MgBeSi in P6<sub>3</sub>/mmc, no. 194; PBEsol; mass density: 2.23 g/cm³; density of states at the Fermi level: 0.17 per eV per atom